Q: What does HSE06@PBE give for a rhombohedral ordered AgCl0.5Br0.5(11-20) slab (R-3m, no. 166) (4.1-Å-thick slab)?
A: The electron affinity is 3.46 eV.

Q: What does PBE+D3(BJ) give for a tetragonal ordered ZnS0.4Se0.4Te0.2(100) slab (I-4m2, no. 119) (4.0-Å-thick slab)?
A: The electron affinity is 3.43 eV.

Q: What does DFT-LDA give for a two-dimensional structure of monoclinic SSeW (Cm, no. 8) (1 monolayer) (remark: doubtful)?
A: The electron affinity is 4.26 eV.

Q: What does DFT-LDA give for a rhombohedral CLi4SrTe(11-20) slab (R3m, no. 160) (4.3-Å-thick slab) (remark: doubtful: the cells may differ in a second way, such as a distortion that only some of them made, so their differences needn't come from the stated change)?
A: The electron affinity is 2.16 eV.